Calculated properties

Q: What does HSE06 give for BeMgS2 [Cm]?
A: The calculated band gap is 4.30 eV.

Task: estimate the HSE06 result for NbCuK2S4 [Fddd].
Answer: calculated band gap 2.40 eV

Task: estimate the HSE06 result for Ba2CaCrO6 [Fm-3m].
Answer: calculated band gap 1.65 eV

Q: What does HSE06 give for double perovskite CuBiCs2Br6?
A: The calculated band gap is 1.61 eV.

Task: estimate the r²SCAN+U result for CrRbF6 [R-3].
Answer: calculated band gap 0.84 eV

Q: What does HSE06 give for PdFr2C2 [P-3m1]?
A: The calculated band gap is 2.53 eV.

Task: estimate the r²SCAN+rVV10 result for ULiCl6 [C2].
Answer: calculated band gap 1.62 eV

Q: What does HSE06 give for Sc2N [P63mc]?
A: The calculated band gap is 0.00 eV.

Task: estimate the r2SCAN result for Ru5Hf2GeB2 [P4/mbm].
Answer: calculated band gap 0.00 eV

Task: estimate the HSE06 result for CsAcGeS4 [P21/m].
Answer: calculated band gap 3.52 eV

Task: estimate the HSE06 result for Co2Ni2Li3O8 [P-1].
Answer: calculated band gap 0.13 eV

Task: estimate the r2SCAN result for Ru5NiNb4 [C2/m].
Answer: calculated band gap 0.00 eV

Task: estimate the HSE06 result for CrAcLiH6 [P-6m2].
Answer: calculated band gap 0.00 eV

Q: What does HSE06 give for norsethite barium magnesium carbonate [R-3c]?
A: The calculated band gap is 6.28 eV.

Task: estimate the HSE06 result for CdPd5Se [P4/mmm].
Answer: calculated band gap 0.00 eV

Task: estimate the r2SCAN result for Ni2Pt [I41/amd].
Answer: calculated band gap 0.00 eV

Q: What does GW (G₀W₀@r²SCAN) give for ordered ZnSe0.5S0.5 [P-4m2]?
A: The calculated band gap is 3.09 eV.

Task: estimate the HSE06 result for AlMnBr6 [C2/m].
Answer: calculated band gap 1.01 eV

Task: estimate the HSE06 result for Ho2BaTe4 [Pnma] (remark: 4f levels left out).
Answer: calculated band gap 1.34 eV

Task: estimate the r2SCAN result for Cs2LiFeC6N6 [Fm-3m].
Answer: calculated band gap 0.71 eV

Q: What does HSE06 give for TaSr2KO5 [Immm]?
A: The calculated band gap is 4.92 eV.

Task: estimate the r2SCAN result for MnNbB [Pmma].
Answer: calculated band gap 0.00 eV

Task: estimate the HSE06 result for C7H9NO4S [P-1].
Answer: calculated band gap 4.68 eV

Q: What does HSE06 give for NaNd(SO4)2 [P-1] (remark: 4f levels left out)?
A: The calculated band gap is 7.52 eV.

Q: What does HSE06 give for Cr5La4SrO15 [C2/m]?
A: The calculated band gap is 0.91 eV.

Task: estimate the r2SCAN result for GaPt5Mg4 [P4/mmm].
Answer: calculated band gap 0.00 eV

Q: What does HSE06 give for Cs2B12I12 [R-3]?
A: The calculated band gap is 2.67 eV.

Q: What does r2SCAN give for MgPuF5 [C2/c]?
A: The calculated band gap is 1.21 eV.

Q: What does HSE06 give for AcLi2PO [Cmcm]?
A: The calculated band gap is 0.95 eV.

Task: estimate the HSE06 result for In4AtBr3 [Cmmm].
Answer: calculated band gap 1.26 eV

Task: estimate the HSE06 result for AmAl2AcO6 [P42/ncm].
Answer: calculated band gap 2.51 eV

Task: estimate the r²SCAN+rVV10 result for RbCsAs2P [Fmmm].
Answer: calculated band gap 0.70 eV